{"formula": "cubic barium metastannate", "case": "Cr dopant on a Sn site, on 1 of 8 sublattice sites", "xc": "DFT (PBEsol)", "computed highest occupied to lowest unoccupied eigenvalue gap [eV]": 0.000}